[PET-OMat-S (machine-learned potential)] K2Ba2AsP [P-4m2]: C44 = 6.64 GPa, Poisson's ratio νH in the Hill approximation = 0.320, longitudinal wave velocity of the polycrystalline aggregate = 3.338 km s⁻¹, vt (polycrystal) = 1.719 km s⁻¹, Debye temperature from elastic constants = 168.7 K
[PBEsol] InGaF6 (indium gallium fluoride) [R-3]: bulk modulus = 25 GPa
[r2SCAN] TiNbO4 (titanium niobium oxide) [I-4m2], +2% uniaxial strain along [001] (remark: without LO-TO splitting): highest optical phonon frequency at Γ = 633 cm-1
[MS2] GaAl3N4 (gallium aluminum nitride) [C2/m], -3% biaxial strain in the (001) plane: volume = 8.1 Å3/atom
[LDA] SiSn [R-3m], +0.5% uniaxial strain along [0001]: density of states within about 0.2 eV of the Fermi energy = 0.232 states/eV per atom, average Fermi velocity = 4.682 10⁵ m/s
[HSE06] GeSe2 [Pa-3], on the lattice of PbSe2: lowest ω_opt(Γ) (< 0 if imaginary) = -126.5 cm-1
[r2SCAN-L] MnIrCoGe (manganese iridium cobalt germanide) [F-43m], at 9 GPa: volume = 12.6 Å3/atom
[PBEsol] Ba2MgTe2Cl2 [I4/mmm]: heat of formation = -1.70 eV/atom
[PBEsol] CsLuO2 [P63/mmc], on the lattice of RbLuO2 (remark: without LO-TO splitting): highest optical phonon frequency at Γ = 514 cm-1
[r2SCAN] Mn2CoZn intermetallic [P4mm], -1.5% biaxial strain in the (100) plane: density of states within about 0.2 eV of the Fermi energy = 0.781 states/eV per atom, average Fermi velocity = 2.586 10⁵ m/s, spin polarization near the Fermi level = -51.68 %, largest local magnetic moment (spin contribution) = 3.916 μB, energy relative to the unstrained structure = 2.482 meV/atom, average in-plane stress (tensile positive) = -1.747 GPa
[SG4] CaCu2 intermetallic [Imma]: heat of formation = -0.04 eV/atom
[PET-MAD-S 1.6+D3(BJ) (machine-learned potential)] Ca3MgPNI2 [Pm]: bulk modulus = 44 GPa